[r2SCAN0] chalcopyrite LiAlTe2: volume = 29.8 Å³/atom
[r2SCAN meta-GGA] Ba2HfFeO6 [Fm-3m]: volume = 13.3 Å³/atom
[PBEsol+D3] ordered ZnS0.4Te0.6 [Imm2]: volume = 24.0 Å³/atom
[PET-OMat-S (machine-learned potential)] Mg4Zn3O7 [I4/mmm], biaxial ε∥ = -3%, (001) plane: volume = 9.6 Å³/atom
[SevenNet-0 (machine-learned potential)] ScMnNi2 [P4/mmm] (remark: doubtful: it relaxed to a cell whose proportions differ from the given one's by over 8%): volume = 14.0 Å³/atom
[HSE06 hybrid DFT] CaAg3Ga2 [Cmmm], biaxial ε∥ = +1%, (001) plane: volume = 20.3 Å³/atom
[Stillinger-Weber (force field)] ordered Hg0.2Cd0.8Se0.2Te0.8 [R3m], biaxial ε∥ = -0.75%, (0001) plane: volume = 32.3 Å³/atom
[HSE06+D3(BJ)] ordered W0.5Mo0.5S1.5Te0.5 [P3m1]: volume = 18.1 Å³/atom